Simulation summary

We ran r2SCAN+SOC on ordered Zn<sub>2</sub>Zr<sub>0.5</sub>Ti<sub>0.5</sub>O<sub>4</sub> (C2/m) and found that its hole-band spin splitting is 0.00 meV, its spin-splitting parameter α of the valence band is 0.00 eV Å, its spin splitting of the conduction band is 0.00 meV and its coefficient α of the linear-in-k spin splitting in the conduction band is 0.00 eV Å.

We ran r2SCAN+rVV10 on LuPSe<sub>4</sub> (P-1) and found that its CBM effective mass is 0.70 m_0.

We ran DFT (r2SCAN) on Rh3ZnAl2 (P4/mmm) and found that its intraband plasma frequency is 4.98 eV, its RMS Fermi velocity is 7.74 ×10⁵ m/s, its ρλ is 16.8 ×10⁻¹⁶ Ω m², its lowest plasma frequency ω<sub>p</sub> is 4.29 eV, its largest principal plasma frequency is 5.30 eV and its ρ × λ (best axis) is 14.9 ×10⁻¹⁶ Ω m².

When La<sub>2</sub>Cd<sub>2</sub>AsPO<sub>2</sub> (P4mm) is calculated with DFT (r2SCAN), the minimum La–O interatomic distance is 2.40 Å, the minimum Cd–P interatomic distance is 2.69 Å and the minimum Cd–As interatomic distance is 2.75 Å.

We ran r2SCAN+rVV10 on Ga<sub>4</sub>BiAs<sub>3</sub> (Amm2) and found that its B<sub>0</sub> is 64 GPa.

We ran r2SCAN+rVV10 on K<sub>2</sub>AgYbCl<sub>6</sub> (R-3m) and found that its m* of holes parallel to the (001) plane is 0.98 m_0 and its effective hole mass along the crystallographic c axis is 1.3 m_0.

When Ni<sub>3</sub>Zn<sub>4</sub> (R-3m) is calculated with DFT (r2SCAN), the Bader volume averaged over Ni sites is 12.6 Å³ and the Bader volume averaged over Zn sites is 12.8 Å³.

We ran DFT (r2SCAN) on Au8Sn3 (C2/m) and found that its small-sphere absorption in water over the 400–700 nm range is 15 μm²/μm³ and its small-sphere absorption in water over the 700–1350 nm range is 3.2 μm²/μm³.

We ran DFT (r2SCAN) on SrPdGa (P2<sub>1</sub>/c) and found that its ΔE<sub>f</sub> is -0.7 eV per atom.

When LaMgRh (Pnma) is calculated with DFT (r2SCAN), the intraband plasma frequency is 3.35 eV, the RMS Fermi velocity is 4.34 ×10⁵ m/s, the ρλ is 20.7 ×10⁻¹⁶ Ω m², the lowest plasma frequency ω<sub>p</sub> is 2.87 eV, the largest principal plasma frequency is 3.62 eV and the ρ × λ (best axis) is 16.8 ×10⁻¹⁶ Ω m².

We ran DFT (r2SCAN) on ordered Hf<sub>0.5</sub>Ti<sub>0.5</sub>As<sub>0.5</sub>P<sub>0.5</sub> (P-3m1) and found that its As 4p-band center vs. E<sub>F</sub> (occupied states) is -3.49 eV, its P 3p orbital occupancy per atom is 3.8 and its P 3p-band center vs. E<sub>F</sub> (occupied states) is -4.35 eV.

When Ti<sub>2</sub>Ta<sub>3</sub>B<sub>6</sub> (Cmmm) is calculated with DFT (r2SCAN) (remark: metallic, and in good metals electrons carry most of the heat), the Pugh's ratio B/G is 1.19, the longitudinal acoustic velocity is 7.55 km s⁻¹, the speed of sound (transverse waves) is 4.76 km s⁻¹, the average speed of sound is 5.24 km s⁻¹, the Debye characteristic temperature is 716 K and the lower limit of lattice thermal conductivity is 2.0 W/(m K).

We ran DFT (r2SCAN) on Ti<sub>2</sub>CuIn (I4/mmm) and found that its main component V<sub>zz</sub> of the EFG tensor at Cu is -0.23 ×10²¹ V/m², its η of the EFG at Cu is 0.00, its Cu NQCC (absolute value) is 1.24 MHz, its highest ν<sub>NQR</sub>(Cu) is 0.619 MHz, its main component V<sub>zz</sub> of the EFG tensor at In is 0.83 ×10²¹ V/m² and its η of the EFG at In is 0.00.

When BiZrSi<sub>2</sub>O<sub>8</sub> (I-4m2) is calculated with DFT (r2SCAN), the minimum Si–O interatomic distance is 1.63 Å, the minimum Zr–O interatomic distance is 2.17 Å and the minimum Bi–O interatomic distance is 2.24 Å.

When C6H6NO8PrS (P-1, #2) is calculated with r2SCAN+rVV10 shifted to the HSE06 gap, the refractive index extrapolated to infinite wavelength is 1.78, the electronic dielectric constant is 3.16, the refractive index at a wavelength of 589 nm is 1.83, the long-wavelength Δn is 0.338, the Δn at 589 nm is 0.409 and the Abbe number V<sub>d</sub> is 20.

When MnFeRh<sub>4</sub>Ga<sub>2</sub> (P4/mmm) is calculated with DFT (r2SCAN), the fractional change in magnetic moment per fractional change in volume is 0.25 and the modulus of hydrostatic compression is 210 GPa.

We ran DFT (r2SCAN) on the 193Ir nuclear gamma resonance (NGR) spectrum of DyIrIn (P-62m) and found that its mean IS (vs. metallic Ir) is 1.09 mm/s.

We ran DFT (r2SCAN) on 6R-calcium digermanide (R-3m) and found that its Fermi-level DOS projected onto Ca 3d orbitals (per eV per Ca atom) is 0.14, its Fermi-level DOS projected onto Ge 4s orbitals (per eV per Ge atom) is 0.021 and its Fermi-level DOS projected onto Ge 4p orbitals (per eV per Ge atom) is 0.055.

When ZrNiPdAl (P-3m1) is calculated with DFT (r2SCAN), the average volume per atom is 16 Å³ per atom.

We ran DFT (r2SCAN) on ScNiAuZn (F-43m) and found that its intraband plasma frequency is 6.08 eV, its RMS Fermi velocity is 6.59 ×10⁵ m/s and its ρλ is 8.95 ×10⁻¹⁶ Ω m².

When CaAsSe<sub>3</sub> (P1) is calculated with r2SCAN+rVV10, the C<sub>11</sub> is 44.8 GPa, the C<sub>12</sub> is 22.9 GPa, the C<sub>13</sub> is 18.0 GPa, the C<sub>22</sub> is 35.5 GPa, the C<sub>23</sub> is 12.3 GPa and the C<sub>33</sub> is 61.9 GPa.

We ran DFT (r2SCAN) on MnCoB<sub>2</sub> (Pmn2<sub>1</sub>) and found that its fractional change in magnetic moment per fractional change in volume is 2.47 and its modulus of hydrostatic compression is 254 GPa.

When BaIrZn<sub>2</sub> (Cmcm) is calculated with DFT (r2SCAN), the average volume per atom is 23 Å³ per atom.

When AgRu(PO<sub>4</sub>)<sub>2</sub> (C2/m) is calculated with DFT (r2SCAN), the B<sub>0</sub> is 52 GPa.